DFT results

At the hybrid DFT (HSE06) level, Be4OS3 (Pmn21) shows a calculated band gap of 4.85 eV.